We ran DFT (r2SCAN) on Ag2 Cu7 [I4/mmm] and found that its lattice parameter a is 2.755 Å, its unit-cell parameter c is 30.31 Å, its mass density is 9.538 g/cm^3, its average nearest-neighbor distance is 2.529 Å and its minimum interatomic distance is 2.476 Å.
When Rh5In6 [Immm] is calculated with SCAN (remark: doubtful: it includes the strain energy of another functional's geometry), the heat of formation is -0.46 eV per atom.
We ran r2SCAN+SOC on the (100) surface of MgPtIn [I4mm] (5.2 Å film) and found that its near-Fermi-level density of states (DOS, window half-width ≈ 0.2 eV) is 0.395 states/eV per atom.
When Mo1 S4 Te4 W3 [Cm] is calculated with rVV10, the heat of formation is -0.45 eV per atom.
When the V_Se^{0} defect (next to 1 Hf and 2 Zr) in Hf3 S6 Se2 Zr1 [Pm] (24 atoms/cell) is calculated with MGGAC (remark: doubtful: the moment doesn't fit the electron count, so bands are partly filled on this k-mesh), the net spin magnetic moment per cell is 1.763 μ_B and the largest local magnetic moment (spin contribution) is 0.315 μ_B.
When the Ag1 Cu1 Sc4 (110) surface [P4/mmm] (9.1 Å slab) is calculated with HISS (remark: doubtful: it includes the strain energy of another functional's geometry), the surface energy is 1.23 J/m^2.
We ran DFT (r2SCAN) on the C1 N1 Nb1 Ti1 (110) surface [C2/m] (7.8 Å slab) and found that its surface energy is 2.35 J/m^2.
When a neutral Ag-on-Pt antisite (4-fold site) in Sr2Pt3AgSn4 [P-4m2] (30-atom cell, from the pure elements) is calculated with DFT-PBEsol, the ΔEf is 0.74 eV.
When Ba4 In3 Mg1 Sr8 [I4mm] is calculated with r2SCAN+SOC (remark: doubtful: it includes the strain energy of another functional's geometry), the heat of formation is -0.23 eV per atom.
We ran TASK on the K_Sr defect in strontium dialuminate (SrAl4O7) [C2/c] (1/4 substitution) and found that its net spin magnetic moment per cell is 0.997 μ_B and its largest local magnetic moment (spin contribution) is 0.431 μ_B.
We ran DFT (r2SCAN) on Au2 Ba4 Cu1 [C2/m] and found that its bulk modulus is 21 GPa.
We ran HISS+SOC on the B2 Ga3 N1 P4 (11-20) surface [R3m] (3.4 Å slab) and found that its calculated smallest direct gap is 3.024 eV.
We ran hybrid DFT (HSE06) on Hg6SeSTe4 [Cm] and found that its mixing enthalpy with respect to Cm Hg3SeTe2 and Cm Hg3STe2 is 0.897 meV/atom.
We ran DFT (LDA) on a sheet of AsSBr [P21/m] (3 layers) and found that its conduction band minimum below the vacuum level is 5.05 eV.
We ran DFT (r2SCAN) on Sb substituting for Ge in Y5Ge3 [P63/mcm] (1 in 12) and found that its substitution energy E_sub is -0.40 eV.
We ran rev-vdW-DF2 on a neutral Si vacancy (site 2 of 3) in GeSi5 [P2/c] (48-atom cell, Ge-rich) (remark: doubtful: it includes the strain energy of another functional's geometry) and found that its ΔEf is 3.12 eV.